Formula  Space group  Case  Theory  Result
BrClRh<sub>2</sub>S<sub>2</sub>  #8  -  r²SCAN+rVV10  electron effective mass 0.55 electron masses
FeMgO<sub>6</sub>Sn<sub>2</sub>  #1  -  r²SCAN+U  electron mass (at 20° from b) 0.30 m_e; electron mass (at 17° from the normal to the bc plane) 0.31 m_e; electron mass (at 23° from the normal to the ab plane) 0.32 m_e
K2UOS3  Immm  -  r²SCAN+rVV10  electrons per atom (filled shells, K 3p) 6.0; band centre from the valence band top (filled shells, K 3p) -12.73 eV; electrons per atom (filled shells, U 6d) 2.5; band centre from the valence band top (filled shells, U 6d) -4.16 eV; electrons per atom (filled shells, U 5f) 2.7; band centre from the valence band top (filled shells, U 5f) -1.78 eV
Ce2NpN4  Pbam  -  hybrid DFT (HSE06)  calculated band gap 0.00 eV
LaCoRuO6  P312  99Ru Mössbauer spectrum  DFT (r2SCAN)  isomer shift against Ru metal (Ru) 0.21 mm/s; quadrupole coupling (Ru) 0.06 mm/s; field gradient Vzz (Ru) 0.83 ×10²¹ V/m²; field gradient's asymmetry (Ru) 0.00
Cr3MnPt12  P4/mmm  -  DFT (r2SCAN)  volume 14.9 Å³ per atom
KRhZnH6  P312  -  DFT (r2SCAN)  nearest neighbours (Rh–H) 1.65 Å; nearest neighbours (Zn–H) 1.89 Å; nearest neighbours (K–H) 2.54 Å
CoPaNpS4  P-1  -  DFT (r2SCAN)  electron effective mass 4.80 electron masses
Pd4InSb12  Im-3  -  r²SCAN+rVV10  interband ε2 (3 eV) 20; interband ε2 (5 eV) 6.0
GaPd<sub>2</sub>Pt<sub>7</sub>Sb<sub>2</sub>  #65  -  DFT (r2SCAN)  field gradient Vzz (Pd) -8.27 ×10²¹ V/m²; field gradient's asymmetry (Pd) 0.51; quadrupole coupling size (Pd) 132 MHz; highest NQR line (Pd) 37.8 MHz; field gradient Vzz (Ga) 1.32 ×10²¹ V/m²; field gradient's asymmetry (Ga) 0.17
AgPtGaO4  Imma  -  DFT (r2SCAN)  nearest neighbours (Ga–O) 1.99 Å; nearest neighbours (Pt–O) 2.04 Å; nearest neighbours (Ag–O) 2.20 Å
O<sub>3</sub>Rb<sub>3</sub>Zn  #12  -  DFT (r2SCAN)  calculated band gap 0.00 eV
Al<sub>3</sub>BaFe  #221  -  DFT (r2SCAN)  volume 21.1 Å³ per atom
AuMnRbTe<sub>2</sub>  #67  -  r²SCAN+rVV10  distance to the next valence band of its spin 0.00 eV
Rh<sub>3</sub>Ru<sub>3</sub>Ta<sub>2</sub>  #47  -  DFT (r2SCAN)  formation energy -0.43 eV per atom
RhRuSbZn  #216  -  DFT (r2SCAN)  states at the Fermi level 0.44 per eV per atom
Li<sub>2</sub>PaRb<sub>2</sub>S<sub>4</sub>  #12  -  r²SCAN+rVV10  calculated band gap 0.82 eV
AgPS  #62  -  DFT (r2SCAN)  shear modulus 19.1 GPa; Young's modulus 51.9 GPa; Poisson ratio 0.36; density 4.55 g/cm³; hydrostatic bulk modulus 59.0 GPa; universal anisotropy index 3.5
AgCl<sub>6</sub>PuTl  #163  -  r²SCAN+rVV10  sizes of spin moments (with spin-orbit coupling, Pu) 3.70 μB
C<sub>6</sub>H<sub>8</sub>Cl<sub>2</sub>N<sub>2</sub>Pd  #13  -  r²SCAN+rVV10  electron effective mass 2.00 electron masses
Fe<sub>2</sub>Mn<sub>3</sub>NbO<sub>24</sub>P<sub>6</sub>  #1  -  r²SCAN+U  electrons per atom (filled shells, P 3p) 1.0; band centre from the valence band top (filled shells, P 3p) -6.28 eV; electrons per atom (filled shells, O 2p) 5.1; band centre from the valence band top (filled shells, O 2p) -4.13 eV
Al<sub>4</sub>LaTa<sub>2</sub>  #139  -  DFT (r2SCAN)  wavelength (dip in reflectance) 600 nm; reflectance (dip in reflectance) 48 %
CoRh5Pt6  Immm  -  DFT (r2SCAN)  magnetisation 0.49 T; spin polarisation at Fermi level 4 %
Ga<sub>5</sub>Rh<sub>2</sub>Sc<sub>5</sub>  #71  -  DFT (r2SCAN)  electrons per atom (filled shells, Ga 4p) 2.5; band centre from the Fermi level (filled shells, Ga 4p) -2.77 eV